Hf$_{0.75}$Zr$_{0.25}$O$_2$ (polar orthorhombic Pca2₁) doped with Mg on 6.25% of the cation sublattice and charge-balanced by vacancies on 3.12% of O sites, stress-free, one quasi-random Hf23Zr7Mg2O62 cell, single domain, axis 1 the long one and 3 along the polarization as counted from fluorite / DFT (PBEsol) (remark: not checked against measurements) / elastic constant C$_{11}$ 350 GPa / elastic constant C$_{22}$ 371 GPa / elastic constant C$_{33}$ 381 GPa / elastic constant C$_{23}$ 128 GPa / elastic constant C$_{13}$ 111 GPa / elastic constant C$_{12}$ 141 GPa
the reaction Rh(EtCp)(cod)* → Rh(EtCp)* + cod* on Rh(111) precovered with 7.6 O per nm², 1.57 nm² cell, cod: 1,5-cyclooctadiene / harmonic transition-state theory on r2SCAN+rVV10//rev-vdW-DF2 (remark: the same calculation in rev-vdW-DF2 missed its lab check on clean surfaces' barriers; includes a transfer of charge that depends on the cell, and is probably overstated; the layer has a lower arrangement that the search missed; the search may have missed a lower arrangement of the layer; the path may rise further; only an estimate, as no saddle converged; the slab's lower magnetic state isn't used; may be too fast, as any rise to the separated fragments isn't counted) / log10(k$_f$/s⁻¹) at 200 °C -0.7 / log10(k$_f$/s⁻¹) at 300 °C 1.8 / log10(k$_f$/s⁻¹) at 400 °C 3.5
hydroxylated (001) face of monoclinic-phase HfO$_2$ bearing 7.6 bridging OH groups per square nanometer, N atom (in C8H25N4Sn; bonded to H, 2 C and Sn; donating an H bond to O) of reacted Sn(NMe2)4 (turned into C8H25N4Sn (with H from the slab, on Hf and O)), coverage 0.95 per nm² / r2SCAN+rVV10 (remark: other products may be lower) / d_N-H 1.05 Å / d_N-C 1.47 Å / d_N-Sn 2.26 Å / H···O hydrogen-bond length (as donor) 1.60 Å / height relative to the topmost heavy atom of the surface before adsorption 1.8 Å
rutile titanium dioxide, Re at the Ti position, net spin 2 μB at charge +1 and 3 μB at charge 0, in a metastable form at charge +1 / r2SCAN meta-GGA (remark: depends on the cell's size; such values missed their lab check) / reorganization energy in charge state +1, from the optimized geometry of charge state 0 0.63 eV / Huang–Rhys factor on the q = +1 potential energy surface, starting from the q = 0 structure 12 / accepting-mode phonon energy ħΩ for charge state +1, along the +1/0 configuration coordinate 40 meV / reorganization energy in charge state 0, from the optimized geometry of charge state +1 0.58 eV / Huang–Rhys factor on the q = 0 potential energy surface, starting from the q = +1 structure 11 / accepting-mode phonon energy ħΩ for charge state 0, along the +1/0 configuration coordinate 37 meV
clean W(110), C atom (bonded to H, 2 C and Ru; C-C 1.44 to 1.51 Å, C-Ru 2.15 Å; one of 2 alike) of intact adsorbed (benzene)(1,3-cyclohexadiene)ruthenium, coverage 0.88 per nm² / r2SCAN+rVV10 (remark: partly dissociated, with a bond stretched by over 18%) / d_C-H 1.09 Å / height relative to the topmost heavy atom of the surface before adsorption 3.6 Å
surface reaction Mo(N(CH$_3$)$_2$)4(ads) → Mo(CH$_3$NCH$_2$)(N(CH$_3$)$_2$)3(ads) + H(ads) on Mo(110) at a preadsorbed Al coverage of 14.3 nm⁻², 1.75 nm² cell / harmonic transition-state theory on RPBE//rev-vdW-DF2 (remark: the barrier may be too high, as the path starts above the reactants' lowest state; may be too fast, as any rise to the separated fragments isn't counted) / log10(k$_f$/s⁻¹) at 200 °C 0.1 / log10(k$_f$/s⁻¹) at 300 °C 2.3 / log10(k$_f$/s⁻¹) at 400 °C 3.8 / log10 γ at 300 °C, γ = reaction probability per gas-surface collision -14.2
aqueous [Sr(C6H6O7)(H2O)6], dodecahedral, singlet, ligand bound by 2 carboxyl O, protonated at alcohol O and carboxyl O; ligand, in any protonation state: citrate / B3LYP-D4/C-PCM with 12 explicit outer waters / Sr–O(ligand carboxyl) bond distance (mean) 2.619 Å / Sr–water bond distance (avg.) 2.656 Å / number of H-bonds donated to outer-shell waters 9 / total number of HBs accepted from the outer solvating waters 9
an N dangling bond (backed by two Si and one Ga) with O in place of the N near the interface of Si3N4 on the polar faces of Al0.25Ga0.75N, 1.4 Å into the amorphous Si3N4 from interface 1, the metal face, (0001), of Al0.25Ga0.75N against Si3N4 / HSE06 hybrid DFT (remark: one site in one model; this method missed its lab check) / isotropic part of the 69Ga hyperfine tensor at the atom with the largest spin, charge state -1 2785.8 MHz